Crystal  Space group  Case  Functional  Result
ZrTe2  P-3m1  sheet, 3-layer stack  DFT (LDA)  DOS near EF (about ±0.2 eV) 0.340 states/eV per atom
CoNiGeSi  P21/m  -  DFT-PBE  DOS near EF (about ±0.2 eV) 0.405 states/eV per atom
TaWMo  Fmm2  -  DFT-PBE  DOS near EF (about ±0.2 eV) 0.491 states/eV per atom; mean Fermi velocity ⟨vF⟩ 7.466 10⁵ m/s
CuSe2(100)  Pnnm  film thickness 5.0 Å  DFT-PBEsol  DOS near EF (about ±0.2 eV) 0.579 states/eV per atom